Computed values

At the GAM level, Ga substituting for Si in HfWSi (Pnma) (1 in 8) (remark: doubtful: it includes the strain energy of another functional's geometry) shows a ΔE_sub of 1.5 eV.

At the PET-OMat-S (machine-learned potential) level, bismuth on the tellurium site (BiTe) (next to 1 Hg and 3 Zn) in Be1 Hg3 Te6 Zn2 (No. 8) (1-in-18 replacement) shows a ΔE_sub of 1.5 eV.

At the GGA-PBEsol level, lead on the gallium site (PbGa) in Co5 Ga1 Ni2 (No. 38) (1-in-4 replacement) shows a ΔE_sub of 2.6 eV.

According to SevenNet-l3i5 (machine-learned potential), nickel on the tin site (NiSn) in Rh1 Sn2 (No. 140) (1-in-16 replacement) has a ΔE_sub of 0.6 eV.